First-principles data

| Compound | System | Method | Remark | Signed vertical distance of N above the clean slab's top atoms [Å] | N–Si nearest-neighbour distance [Å] | N–Ni nearest-neighbour distance [Å] | Nearest-neighbor N–N distance between this atom and the rest of the layer [Å] | Bader charge on N [e] |
|---|---|---|---|---|---|---|---|---|
| adsorbed N atom on NiSi$_2$(111) with Si termination | N coverage 5.9 atoms/nm² (3 per cell), most weakly bound adatom at its most stable site, the rest staying adsorbed | rev-vdW-DF2 | the layer reconstructs the surface, and other reconstructions may be lower | 1.08 | 1.71 | 2.09 | 2.94 | -1.88 |